| crystal | space group | functional | Fröhlich polaron coupling constant for the carrier type with stronger coupling, using phonons from r2SCAN |
|---|---|---|---|
| ordered Sc₀.₁₂₅Ga₀.₈₇₅N | Cm, #8 | r²SCAN's bands and phonons, by Fröhlich's formula | 1.3 |
| MgSnP2 | I-42d | r²SCAN's bands and phonons, by Fröhlich's formula | 0.4 |
| MgAs₂ | I4₁22, #98 | r²SCAN's bands and phonons, by Fröhlich's formula | 0.4 |